When a (110)-oriented surface of Y3RhPd2InSn2 (space group Amm2) (thickness t = 5.3 Å) is calculated with r2SCAN+SOC, the work function φ is 3.59 eV.
We ran PBEsol on a (010) film of Hf3Pt2PdZnIn2 (about 13 Å thick ({10-10} on the underlying hexagonal axes), with Tl for the outermost In) and found that its work function φ is 4.27 eV.
When a (010)-oriented surface of La3GaSi (space group P2_1/m) (thickness t = 7.3 Å) is calculated with PBEsol, the work function φ is 3.30 eV.
We ran PBEsol on the (110) surface of Fe2CoNi (space group Pmmm) (4.0 Å film) and found that its work function φ is 4.92 eV.
We ran r2SCAN on a (100)-oriented surface of CaY3Zr2N6 (space group C2/m) (thickness t = 21.3 Å) and found that its work function φ is 2.46 eV.
We ran HSE06 on the (010) surface of TiHf2NbO8 (space group Cmmm) (10.2 Å film) and found that its work function φ is 4.11 eV.
We ran r2SCAN+rVV10 on a (010)-oriented surface of V5Mn6Ge (space group Cmmm) (thickness t = 6.0 Å) (remark: doubtful) and found that its work function φ is 4.71 eV.
We ran WC on a (100)-oriented surface of LaNiAgSi2 (space group P4/nmm) (thickness t = 8.3 Å) and found that its work function φ is 3.68 eV.
When the (10-10) surface of CaY2Ag6 (space group P6/mmm) (14.0 Å film) is calculated with LDA, the work function φ is 3.77 eV.
We ran r2SCAN on the (010) surface of Nb4W3 (space group Cm) (4.8 Å film) and found that its work function φ is 3.60 eV.
When a (001) slab of VFe2Pt2 (t_film ≈ 8 Å, surface ∥ parent {110}_tet, Ir replacing the outermost Pt) is calculated with LDA (remark: doubtful), the work function φ is 4.87 eV.
When a (100)-oriented surface of Sc2ZrAl5 (space group I4/mmm) (thickness t = 6.1 Å) is calculated with r2SCAN+D3(BJ)-ATM+SOC, the work function φ is 3.89 eV.
We ran PBEsol on the (001) surface of TiNb10 (space group C2/m) (6.2 Å film) and found that its work function φ is 3.89 eV.
When a (110)-oriented surface of MoMnAs (space group F-43m) (thickness t = 11.9 Å) is calculated with r2SCAN+rVV10 (remark: doubtful), the work function φ is 4.40 eV.
When the (001) surface of Ti3Rh2Pt2 (space group C2/m) (6.3 Å film) is calculated with SG4, the work function φ is 4.42 eV.
When a (111)-oriented surface of YbPb3 (space group Pm-3m) (thickness t = 5.6 Å) is calculated with HSE06, the work function φ is 3.49 eV.
We ran r2SCAN+rVV10 on a (111)-oriented surface of Ti6In2O (space group Fm-3m) (thickness t = 14.3 Å) and found that its work function φ is 4.50 eV.
When a (100)-oriented surface of trirutile WV2O6 (thickness t = 9.3 Å) is calculated with SOGGA, the work function φ is 5.16 eV.
We ran PBEsol on the (101) surface of Sc2As (space group P4/nmm) (13.9 Å film) and found that its work function φ is 3.01 eV.
When a (110)-oriented surface of Sc5Ru4Au (space group P4/mmm) (thickness t = 9.1 Å) is calculated with HSE06, the work function φ is 3.96 eV.
We ran PBEsol on a (010)-oriented surface of Hf2CoAu (space group P2_1/m) (thickness t = 6.2 Å) and found that its work function φ is 4.08 eV.
When a (110)-oriented surface of TiNb2Mo (space group Fm-3m) (thickness t = 9.1 Å) is calculated with HSE06, the work function φ is 4.52 eV.
When a (010)-oriented surface of PtSbSe (space group Pmn2_1) (thickness t = 5.2 Å) is calculated with PBEsol, the work function φ is 4.15 eV.
When a (100)-oriented surface of Zr2Sn (space group P4/nmm) (thickness t = 10.2 Å) is calculated with HSE06, the work function φ is 3.77 eV.
When the (010) surface of InAuNiSn (space group C2/m) (4.1 Å film) is calculated with r2SCAN, the work function φ is 4.44 eV.
We ran WC on the (101) surface of YB2C2 (space group I4/mcm) (8.5 Å film) and found that its work function φ is 3.19 eV.
When a (001)-oriented surface of LaPd4Ge2 (space group P4_2/mnm) (thickness t = 9.8 Å) is calculated with MS-B86bl, the work function φ is 3.75 eV.
We ran WC on a (0001) film of Au3Sb2 (about 8 Å thick) (remark: doubtful: the pseudopotential, basis or grid may have caused an error) and found that its work function φ is 3.89 eV.
When a (100)-oriented surface of SrRhSn (space group P4/nmm) (thickness t = 9.0 Å) is calculated with HSE06, the work function φ is 3.16 eV.
When a (100)-oriented surface of LaPd4Sn2 (space group P4_2/mnm) (thickness t = 12.0 Å) is calculated with HSE06, the work function φ is 3.18 eV.
When a (100)-oriented surface of Ag4Zn3 (space group I4/mmm) (thickness t = 6.1 Å) is calculated with PBEsol (remark: doubtful: the cells may differ in a second way, such as a distortion that only some of them made, so their differences needn't come from the stated change), the work function φ is 4.31 eV.
We ran rev-vdW-DF2 on a (100)-oriented surface of CaCuPtGe2 (space group I-4m2) (thickness t = 4.2 Å) and found that its work function φ is 3.95 eV.